DFT results

We ran r2SCAN+rVV10 on CuAgCs$_{2}$F$_{8}$ [Immm, orthorhombic] and found that its ΔE$_{f}$ is -2.07 eV atom⁻¹. Experimentally, Rb2O (antifluorite, Fm-3m) has a formation enthalpy of -330 kJ/mol (298 K). When Rb$_{2}$O [I4/m, tetragonal] is calculated with r2SCAN+rVV10, the ΔE$_{f}$ is -1.03 eV atom⁻¹. In experiments on CdSe2O5 (phase not stated), the formation enthalpy is -827.7 kJ/mol (298 K, approximate, derived from dissolution enthalpy, acid solution calorimetry). When CdSe$_{2}$O$_{5}$ [C2/c, monoclinic] is calculated with r2SCAN+rVV10, the ΔE$_{f}$ is -1.02 eV atom⁻¹. When ICl7 [P1] is calculated with rVV10, the ΔE$_{f}$ is -0.27 eV atom⁻¹. We ran r2SCAN+U on Mn$_{4}$CaO$_{8}$ [C2/m, monoclinic] and found that its ΔE$_{f}$ is -2.17 eV atom⁻¹. We ran r2SCAN+U on FeSr$_{2}$O$_{3}$ [Immm, orthorhombic] and found that its ΔE$_{f}$ is -2.57 eV atom⁻¹. We ran r2SCAN on Ta$_{4}$C$_{2}$N [P$\bar{3}$m1, trigonal] (spin polarization neglected) and found that its ΔE$_{f}$ is -0.81 eV atom⁻¹. When Cd$_{2}$Pd$_{2}$Sr [I4/mmm, tetragonal] is calculated with r2SCAN+rVV10, the ΔE$_{f}$ is -0.49 eV atom⁻¹. We ran r2SCAN+U on CrCdF$_{4}$ [I4/mcm, tetragonal] and found that its ΔE$_{f}$ is -2.61 eV atom⁻¹. We ran r2SCAN+rVV10 on ordered Ca$_{2}$Mg$_{0.5}$Cd$_{0.5}$Sb$_{2}$ [Cm, monoclinic] and found that its ΔE$_{f}$ is -1.01 eV atom⁻¹. When beta-Rb$_{2}$C$_{2}$O$_{4}$ is calculated with r2SCAN+rVV10, the ΔE$_{f}$ is -1.71 eV atom⁻¹. Measurements on MnO (cubic, Fm-3m) find a formation enthalpy of -385.1 kJ/mol (298 K). We ran r2SCAN on MnO [Pmn21] and found that its ΔE$_{f}$ is -1.86 eV atom⁻¹. When Al$_{3}$Hf$_{2}$C$_{3}$N [P6$_{3}$/mmc, hexagonal] is calculated with PBE, the ΔE$_{f}$ is -0.61 eV atom⁻¹. When SrF2 (Fm-3m) is measured, the formation enthalpy is -4.177 eV/atom (298 K). When SrF$_{2}$ [P4/nmm, tetragonal] is calculated with r2SCAN, the ΔE$_{f}$ is -4.17 eV atom⁻¹. When BiCaLi [P$\bar{6}$2m, hexagonal] is calculated with r2SCAN+rVV10, the ΔE$_{f}$ is -0.96 eV atom⁻¹. We ran PBE on Bi$_{2}$TbO$_{4}$Br [P4/mmm, tetragonal] and found that its ΔE$_{f}$ is -1.97 eV atom⁻¹.